| compound | symmetry | case | method | result |
|---|---|---|---|---|
| Ca5Ta4O15 | P-3c1, #165 | - | r²SCAN | cohesion energy calculated with SO coupling 6.79 eV per atom |
| Ba2CaTeO6 | Fm-3m | holes | r2SCAN+SOC | absolute Seebeck coefficient S(T = 900 K) at doping level N = 1e+18 cm⁻³ 855 uV/K; absolute Seebeck coefficient S(T = 900 K) at doping level N = 1e+19 cm⁻³ 656 uV/K; absolute Seebeck coefficient S(T = 900 K) at doping level N = 1e+20 cm⁻³ 458 uV/K; absolute Seebeck coefficient S(T = 900 K) at doping level N = 1e+21 cm⁻³ 260 uV/K |